Calculated properties

ωB97M-V//PBE0-D3(BJ) run on gas-phase reaction [Be(NEtMe)2]2 → 2 Be(NEtMe)2 (remark: not checked against measurements) finished: ΔH_diss(298 K) = 219.6 kJ/mol, ΔG_rxn at 298 K and 1 bar = 151 kJ/mol, ΔG_rxn at 500 K and 1 bar = 104 kJ/mol, ΔG_rxn at 700 K and 1 bar = 58 kJ/mol
CCSD(T)//PBE0-D3(BJ) run on gas-phase reaction [Sb(OMe)3]2 → 2 Sb(OMe)3 (remark: not checked against measurements) finished: ΔH_diss(298 K) = 63.1 kJ/mol
PBE0-D3(BJ) run on gas-phase reaction [AlMe2(NEt2)]2 → 2 AlMe2(NEt2) (remark: not checked against measurements) finished: ΔH_diss(298 K) = 231.9 kJ/mol, reaction entropy change at 298 K, 1 bar = 259 J/(mol K)
PBE0-D3(BJ) run on gas-phase reaction [TaF5]2 → 2 TaF5 (remark: not checked against measurements) finished: ΔH_diss(298 K) = 86.3 kJ/mol, reaction entropy change at 298 K, 1 bar = 176 J/(mol K)
PBE0-D3(BJ) run on gas-phase reaction [Ge(OiPr)2]2 → 2 Ge(OiPr)2 (remark: not checked against measurements) finished: ΔH_diss(298 K) = 102.3 kJ/mol, reaction entropy change at 298 K, 1 bar = 229 J/(mol K)
ωB97M(2)//PBE0-D3(BJ) run on gas-phase reaction [InMe2Cl]2 → 2 InMe2Cl finished: ΔH_diss(298 K) = 136.1 kJ/mol
ωB97M(2)//PBE0-D3(BJ) run on gas-phase reaction [ZnCl(OEt)]2 → 2 ZnCl(OEt) (remark: not checked against measurements) finished: ΔH_diss(298 K) = 191.7 kJ/mol
PBE0-D3(BJ) run on the gas-phase reaction Mo2O4F4 → 2 MoO2F2 (remark: not checked against measurements) finished: dissociation enthalpy ΔH_diss at 298 K = 38.6 kJ/mol, ΔS at 298 K and 1 bar = 156 J/(mol K)
CCSD(T)//PBE0-D3(BJ) run on gas-phase reaction [GaH2(NEtMe)]2 → 2 GaH2(NEtMe) (remark: not checked against measurements) finished: ΔH_diss(298 K) = 197.4 kJ/mol
ωB97M-V//PBE0-D3(BJ) run on gas-phase reaction [AgEt]2 → 2 AgEt (remark: not checked against measurements) finished: ΔH_diss(298 K) = 74.7 kJ/mol, ΔG_rxn at 298 K and 1 bar = 32 kJ/mol, ΔG_rxn at 500 K and 1 bar = -1 kJ/mol, ΔG_rxn at 700 K and 1 bar = -33 kJ/mol
CCSD(T)//PBE0-D3(BJ) run on gas-phase reaction [Y(vinyl)3]2 → 2 Y(vinyl)3 (remark: not checked against measurements) finished: ΔH_diss(298 K) = 218.1 kJ/mol
r2SCAN-D4//PBE0-D3(BJ) run on gas-phase reaction [Mo(NEtMe)4]2 → 2 Mo(NEtMe)4 (remark: not checked against measurements; the dimer is a loose pair) finished: ΔH_diss(298 K) = 24.4 kJ/mol